gas-phase dissociation IrCp(CO)(NH3) → IrCp(CO) + NH3 by B2GP-PLYP-D3(BJ)//ωB97X-D3(BJ) (remark: not checked against measurements; a ground state's spin is unsure) -> bond dissociation energy at 0 K 1.73 eV
the gas-phase dissociation BCl(OtBu) → BCl + OtBu by ωB97M-V//ωB97X-D3(BJ) (remark: not checked against measurements) -> bond dissociation energy at 0 K 4.11 eV
gas-phase dissociation SnMe(OMe) → Sn(OMe) + CH3 by B2GP-PLYP-D3(BJ)//ωB97X-D3(BJ) (remark: not checked against measurements) -> bond dissociation energy at 0 K 2.43 eV
the gas-phase dissociation FeF2(CO)4 → FeF2(CO)3 + CO by r2SCAN-D4//ωB97X-D3(BJ) (remark: not checked against measurements; a ground state's spin is unsure) -> bond dissociation energy at 0 K 1.25 eV
gas-phase dissociation EtPO3H2 → PO(OH)2 + C2H5, parent molecule: ethylphosphonic acid by r2SCAN-D4//ωB97X-D3(BJ) (remark: not checked against measurements) -> bond dissociation energy at 0 K 3.48 eV
gas-phase dissociation Sc(OMe) → Sc + OCH3 by CCSD(T)//ωB97X-D3(BJ) (remark: not checked against measurements; spin-contaminated) -> bond dissociation energy at 0 K 4.76 eV
gas-phase dissociation 4-FC6H4NH2 → C6H5FN (SMILES [NH]c1ccc(F)cc1) + H, parent molecule: 4-fluoroaniline by r2SCAN-D4//ωB97X-D3(BJ) (remark: not checked against measurements) -> bond dissociation energy at 0 K 3.64 eV
gas-phase dissociation SiBr(NMe2) → Si(NMe2) + Br by PBE0-D3(BJ)//ωB97X-D3(BJ) (remark: not checked against measurements) -> bond dissociation energy at 0 K 3.79 eV
fragmentation of ReS into rhenium and sulfur atoms in the vapor phase by B2GP-PLYP-D3(BJ)//ωB97X-D3(BJ) (remark: not checked against measurements; a ground state's spin is unsure) -> bond dissociation energy at 0 K 3.77 eV
gas-phase dissociation Ru(EtCp)(CO)2 → Ru(EtCp)(CO) + CO by r2SCAN-D4//ωB97X-D3(BJ) (remark: not checked against measurements) -> bond dissociation energy at 0 K 2.58 eV
gas-phase dissociation Hf(NMe2)(OH) → Hf(NMe2) + OH by CCSD(T)//ωB97X-D3(BJ) (remark: not checked against measurements) -> bond dissociation energy at 0 K 5.70 eV
gas-phase dissociation CuF(vtms) → CuF + SiMe3(vinyl), vtms: vinyltrimethylsilane by ωB97M-V//ωB97X-D3(BJ) (remark: not checked against measurements) -> bond dissociation energy at 0 K 1.90 eV